First-principles data

fivefold-coordinated site on ScF3(100), ligand transfer F* + AlCl(CH3)2 → CH3* + AlFCl(CH3), which hands CH3 to a top Sc atom (originally bonded to 5 F; already with 2 CH3 in place of as many F), surface area of 1.62 nm² per cell; rev-vdW-DF2//r2SCAN+rVV10 (remark: r2SCAN+rVV10 missed its lab check on barriers; a lower path may exist; other bonds change too; the product has a lower form); overall barrier (largest rise from any state to a later one, desorption included) 3.49 eV
InF3(01-12), ligand transfer F* + B(CH3)3 → CH3* + BF(CH3)2, which hands CH3 to a top In atom (originally bonded to 6 F), 1.17 nm² cell; rev-vdW-DF2//r2SCAN+rVV10 (remark: r2SCAN+rVV10 missed its lab check on barriers; a more strongly bound state lies off this path); overall barrier (largest rise from any state to a later one, desorption included) 0.58 eV
hydroxylated monoclinic ZrO2(001), with 7.5 bridging OH per nm², reaction O-Zr(C5H5)(NMe2)2* + H2O → O-Zr(C5H5)(NMe2)(OH)* + HNMe2 (co-reactant's ligand exchange; following O-H* + ZrCp(NMe2)3 → O-Zr(C5H5)(NMe2)2* + HNMe2; the grafted Zr is bonded to two O and one OH of the surface), in-plane supercell area of 1.07 nm²; r2SCAN+rVV10 (remark: this method missed its lab check on barriers; a higher saddle may lie on the way; the barrier may be largely the molecule's release from another site; the path ends above the lowest product, and the step's own rise may be far lower); overall barrier (largest rise from any state to a later one, desorption included) 0.86 eV
a-SiO2 with a free-OH surface coverage of 1.4 groups/nm², etch step (*O)2SiF2 + HF(g) + H2O(g) → (*O)SiF3 + *OH + H2O(g) (HF breaking the Si-O back bond, with H2O as the proton's relay; once the site has reacted with 1 HF), central Si with r(Si–F) = 1.58, 1.58 Å and r(Si–O) = 1.59, 1.60 Å before reaction, scissile bond 1.60 Å, A_cell = 1.45 nm²; rev-vdW-DF2//r2SCAN+rVV10 (remark: r2SCAN+rVV10 missed its lab check on barriers; a better way to the gas may need less; a higher saddle may lie on the way; one patch of a glass that a learned potential made; one site of one small amorphous model; the saddle covers only a later part of the step; the saddle may be that of another motion; the surface is metastable, as it has a lower form); overall barrier (largest rise from any state to a later one, desorption included) 1.06 eV
outward diffusion of hydrogen at the Si-terminated hexagonal MoSi2(10-11) surface, hydrogen overlayer of 9.8 atoms/nm² (7 per cell), most loosely bound atom migrating from its most stable interstitial site in the top 2.15 Å to its most stable adsorption site, others left adsorbed; r2SCAN+rVV10 on rescaled rev-vdW-DF2 geometries (remark: not checked against measurements); overall barrier (without zero-point energy) 0.13 eV
inward migration of hydrogen at the stepped (211) surface of rhodium, adsorbed hydrogen at 9.9 atoms per nm² (7 per cell), only the most loosely bound atom leaving the adlayer, from its most favorable surface site to its most favorable site at most 2.15 Å below the surface; r2SCAN+rVV10 on rescaled rev-vdW-DF2 geometries (remark: not checked against measurements; the slab may have a lower magnetic state; the saddle leads to a state with another adatom moved); overall barrier (without zero-point energy) 0.78 eV
CuCl(110) slab, ligand transfer Cl* + Zn(C2H5)2 → C2H5* + ZnCl(C2H5), which hands C2H5 to a top Cu atom (originally bonded to 3 Cl), surface area of 1.60 nm² per cell; RPBE//r2SCAN+rVV10 (remark: r2SCAN+rVV10 missed its lab check on barriers; other bonds change too; the product has a lower form; the saddle may be that of another motion; the whole slab distorted, so it may not be the real surface); overall barrier (largest rise from any state to a later one, desorption included) 1.10 eV
hydroxylated anatase TiO2(001) with 4.7 terminal OH/nm², reaction O-Ti(NMe2)3* → O-Ti(NMe2)(NMeCH2)* + HNMe2 (hydrogen transfer between ligands; following O-H* + Ti(NMe2)4 → O-Ti(NMe2)3* + HNMe2; the grafted Ti is bonded to one O of the surface), A = 1.28 nm² per surface cell; rev-vdW-DF2//r2SCAN+rVV10 (remark: not checked against measurements; the path ends above the lowest product, and the step's own rise may be far lower; the starting surface has a lower form); overall barrier (largest rise from any state to a later one, desorption included) 2.40 eV
inward diffusion of O at the Ni/Si-terminated NiSi(010) surface, axes b < a < c, 1.7 O atoms/nm², from its most stable site on the surface to that up to 2.15 Å deep; RPBE on rescaled rev-vdW-DF2 geometries (remark: not checked against measurements; a whole plane shifted sideways, so it may depend on the slab's size; a lower route may have been missed); overall barrier (without zero-point energy) 3.54 eV
N out-diffusion at the Si/Ti-terminated C54-TiSi2(131) surface, axes a < b < c, the most weakly bound atom of an adsorbed layer of 9.5 N atoms/nm² (7 per cell), with the others left on the surface, from its most stable site up to 2.15 Å deep to that on the surface; RPBE on rescaled rev-vdW-DF2 geometries (remark: not checked against measurements; the layer reconstructs the surface, and other reconstructions may be lower; a lower route may have been missed); overall barrier (without zero-point energy) 2.04 eV
F in-diffusion at Al-terminated Al3Ti(110), adsorbed fluorine at 5.7 atoms per nm² (4 per cell), only the most loosely bound atom leaving the adlayer, from its most favorable surface site to its most favorable site at most 2.15 Å below the surface; rev-vdW-DF2 (remark: not checked against measurements; a lower route may have been missed); overall barrier (without zero-point energy) 2.87 eV; zero-point correction to the barrier -0.01 eV; rate prefactor (300 °C) 5.9e+12 s⁻¹
hydroxylated α-Al2O3(0001), with 5.1 terminal OH and 5.1 bridging OH per nm², reaction O-H* + GaMe3 → O-GaMe2* + CH4 (first ligand exchange), 1.37 nm² cell; rev-vdW-DF2//r2SCAN+rVV10 (remark: r2SCAN+rVV10 missed its lab check on barriers; includes a rearrangement after desorption); overall barrier (largest rise from any state to a later one, desorption included) 0.66 eV
β-Si3N4(0001) terminated with 6.0 NH2 and 6.0 NH groups per nm², reaction N-Ta(NtBu)(NEt2)2* + N2H4 → N-Ta(NtBu)(NEt2)(NHNH2)* + HNEt2 (co-reactant's ligand exchange; following N-H* + Ta(NtBu)(NEt2)3 → N-Ta(NtBu)(NEt2)2* + HNEt2; the grafted Ta is bonded to one NH of the surface), in-plane supercell area of 1.50 nm²; r2SCAN+rVV10 (remark: this method missed its lab check on barriers; a higher saddle may lie on the way; includes a rearrangement after desorption); overall barrier (largest rise from any state to a later one, desorption included) 0.96 eV
inward diffusion of S at the stepped Ru(10-15) surface, 1.0 S atoms/nm², from its most stable site on the surface to that up to 2.15 Å deep; r2SCAN+rVV10 on rescaled rev-vdW-DF2 geometries (remark: not checked against measurements; the saddle leads to a state with a displaced host atom); overall barrier (without zero-point energy) 4.94 eV
H-passivated Si(100)-(2×1), each dimer atom bonded to one H, reaction Si-H* + Cu(dmap)2 → Si-Cu(dmap)* + Hdmap (ligand exchange on a hydrogen-ended surface; dmap = 1-dimethylamino-2-propoxo), A = 1.18 nm² per surface cell; HSE06-D3(BJ)//r2SCAN+rVV10 with a ωB97M-V cluster correction (remark: not checked against measurements; a lower path may exist; the saddle may be that of another motion); overall barrier (largest rise from any state to a later one, desorption included) 1.29 eV
inward diffusion of F at the Si-terminated IrSi(011) surface, axes b < a < c, the most weakly bound atom of an adsorbed layer of 5.1 F atoms/nm² (4 per cell), with the others left on the surface, from its most stable site on the surface to that up to 2.15 Å deep; BEEF-vdW on rescaled rev-vdW-DF2 geometries (remark: not checked against measurements; a lower route may have been missed); overall barrier (without zero-point energy) 5.48 eV